Simulation summary

N6ScZr5 (131) surface (space group No. 12), N6ScZr5 termination above N6ScZr5 by r2SCAN -> change in distance of the outermost Zr atoms from the slab midplane on relaxation -0.11 Å, change in distance of the outermost N atoms from the slab midplane on relaxation 0.04 Å, change in distance of the outermost Sc atoms from the slab midplane on relaxation -0.06 Å
gadolinium copper oxide (Gd2CuO4) (space group No. 139), (103) face, half a layer of O termination above O and Gd by r2SCAN -> change in distance of the outermost O atoms from the slab midplane on relaxation -0.38 Å
GdRhSi (001) surface (space group No. 62), half a layer of Si termination above half a layer of Rh, half a layer of Rh, half a layer of Si and Gd by r2SCAN -> change in distance of the outermost Si atoms from the slab midplane on relaxation -0.32 Å
CsPPbSe4 (010) surface (space group No. 62), half a layer of Se termination above CsPbPSe2 by r²SCAN+rVV10 -> change in distance of the outermost Se atoms from the slab midplane on relaxation -0.13 Å
C8H16CoO12 (001) surface (space group No. 2), H termination above H and O by r²SCAN+U+rVV10 -> change in distance of the outermost H atoms from the slab midplane on relaxation -0.07 Å
Al2Ba3S6 (11-1) surface (space group No. 15), BaS termination above S by r²SCAN+rVV10 -> change in distance of the outermost S atoms from the slab midplane on relaxation 0.04 Å, change in distance of the outermost Ba atoms from the slab midplane on relaxation -0.63 Å
Ga2LaRh3 (11-21) surface (space group No. 191), half a layer of Rh termination above LaRh2Ga2 by r2SCAN -> change in distance of the outermost Rh atoms from the slab midplane on relaxation -0.55 Å
AgCuZn2 (001) surface (space group No. 123), half a layer of Ag termination above Zn by r2SCAN -> change in distance of the outermost Ag atoms from the slab midplane on relaxation -0.32 Å
GaHf2Sb3 (100) surface (space group No. 115), half a layer of HfGaSb termination above HfSb2 by r2SCAN -> change in distance of the outermost Hf atoms from the slab midplane on relaxation -0.44 Å, change in distance of the outermost Ga atoms from the slab midplane on relaxation -0.10 Å, change in distance of the outermost Sb atoms from the slab midplane on relaxation 0.25 Å
CuGaSeTe (010) surface (space group No. 9), GaTeSe termination above Cu by r²SCAN+rVV10 -> change in distance of the outermost Se atoms from the slab midplane on relaxation 0.32 Å, change in distance of the outermost Te atoms from the slab midplane on relaxation 0.08 Å, change in distance of the outermost Ga atoms from the slab midplane on relaxation -0.62 Å
Mn2NbSe6 (40-1) surface (space group No. 12), Se (out of MnSe) termination above Mn (out of MnSe) and Se by r²SCAN+rVV10 -> change in distance of the outermost Se atoms from the slab midplane on relaxation -0.08 Å
BeMgS2 (102) surface (space group No. 122), S termination above Mg2Be2S2 by r2SCAN -> change in distance of the outermost S atoms from the slab midplane on relaxation 0.03 Å
Ba2Cu2F12Fe (001) surface (space group No. 2), half a layer of F termination above half a layer of F and Cu by r2SCAN -> change in distance of the outermost F atoms from the slab midplane on relaxation -0.15 Å
bcc elemental sodium (110) surface, Na termination above Na by r2SCAN -> change in distance of the outermost Na atoms from the slab midplane on relaxation -0.03 Å
Ir2NbTi (100) surface (space group No. 123), half a layer of Ir termination above TiNb by r2SCAN -> change in distance of the outermost Ir atoms from the slab midplane on relaxation -0.25 Å
Cl7Mn2Rb3 (101) surface (space group No. 139), half a layer of Cl termination above MnCl, Cl and Rb by r²SCAN+U+rVV10 -> change in distance of the outermost Cl atoms from the slab midplane on relaxation 0.10 Å
GeBr2F10 (space group P21/c), (011) surface, ending in F (out of 3 F) over F, Br, F, F, 2 F (out of 3 F) and BrF by r²SCAN+rVV10 -> change in distance of the outermost F atoms from the slab midplane on relaxation -0.03 Å
calcium nitride bromide (Ca2NBr) (space group No. 166), (10-14) face, Ca termination above NBr by r2SCAN -> change in distance of the outermost Ca atoms from the slab midplane on relaxation -0.13 Å
Au3P7Sn (010) surface (space group No. 11), half a layer of AuSnP termination above Au by r2SCAN -> change in distance of the outermost Au atoms from the slab midplane on relaxation -0.35 Å, change in distance of the outermost Sn atoms from the slab midplane on relaxation -0.33 Å, change in distance of the outermost P atoms from the slab midplane on relaxation -0.02 Å
lithium nitrate (LiNO3) (space group No. 167), (10-14) face, O termination above LiNO by r2SCAN -> change in distance of the outermost O atoms from the slab midplane on relaxation -0.03 Å
L12 AgCu3 (110) surface, half a layer of Cu termination above CuAg by r2SCAN -> change in distance of the outermost Cu atoms from the slab midplane on relaxation -0.28 Å
ordered CuGa0.5Al0.5O2 (10-11) surface (space group No. 164), half a layer of Ga termination above O by r2SCAN -> change in distance of the outermost Ga atoms from the slab midplane on relaxation -0.26 Å
ilmenite zinc tin trioxide (0001) surface, Zn termination above 3 O by r2SCAN -> change in distance of the outermost Zn atoms from the slab midplane on relaxation -0.56 Å
Ge2LaNi2Zr (10-10) surface (space group No. 164), NiGe termination above LaZr by r2SCAN -> change in distance of the outermost Ni atoms from the slab midplane on relaxation -0.30 Å, change in distance of the outermost Ge atoms from the slab midplane on relaxation -0.09 Å